Computed values

Ga_i near the a-Al2O3/a-InGaZn4O7 interface, 4.7 Å into the amorphous Al2O3 from interface 1, bonded to 5 O at charge +3, bonded to 1 Al + 2 O at charge +1
functional: HISS
remark: one site in one model; one charge is only metastable; not converged with the cell's size; the same calculation in HSE06 missed its lab check
defect level (+3/+2) above E_V of a-InGaZn4O7: 4.39 eV
defect level (+3/+1) above E_V of a-InGaZn4O7: 3.57 eV